Calculated properties

Calculations on a (101) slab of Bi2O2Se (bismuth oxyselenide) in No. 139 (slab thickness = 11.1 Å) with GGA-PBEsol yield an electron affinity (EA) of 3.28 eV.
With GGA-PBE, we obtain for GaAl3PAs3 (010) in No. 8 (slab thickness = 10.0 Å) an electron affinity (EA) of 4.44 eV.
Calculations on In2AlP2As (11-20) in No. 156 (slab thickness = 8.3 Å) with RPBE yield an electron affinity (EA) of 3.64 eV.
Calculations on a nanosheet of 3R-moly disulfide in No. 160 (2-layer stack) with PBE+rVV10L yield an electron affinity (EA) of 4.27 eV. In experiments on MoS2 (P63/mmc), the electron affinity is 4 eV.